Computed values

Crystal	Space group	System	Theory	Remark	Electron affinity (EA) [eV]	measured
MoO8V2	Cm	atomically thin sheet, 1 layer	rVV10	doubtful	7.25	-
CdI2-type PtSe2	-	atomically thin sheet, 2 layers	PBE+D3(BJ)	-	4.57	-
ordered PbS0.5Se0.5(10-10)	R-3m	4.9 Å film	PBE	-	3.51	-
CdZnTe2	Cm	(010) surface, 11.1 Å film	PBE	-	3.70	-
PbZnO2	P21/m	(010) surface, 5.5 Å film	PBEsol	-	2.71	-
AlAs3Ga2(11-20)	P3m1	4.0 Å film	HSE06	-	3.42	-
hexagonal Na3Sb(0001)	P63/mmc	19.1 Å film	r2SCAN	-	1.87	Na3Sb (P63/mmc): electron affinity = 2.1 eV
ordered W0.5Mo0.5Se2	Pmma	atomically thin sheet, 1 layer	r2SCAN	-	3.73	-
FeS2	-	(001)-oriented film, about 8 Å thick, with Te for the outermost S	r2SCAN	-	4.21	-
AlO6ScY2	-	(11-20)-oriented film, about 8 Å thick	r2SCAN	-	2.06	-
In3NP2(11-20)	P3m1	7.9 Å film	r2SCAN	-	4.45	-
clausthalite (PbSe)	-	(110) slab, 17.5 Å film	HSE06@PBE	-	3.85	PbSe (Fm-3m): electron affinity = 4.2 eV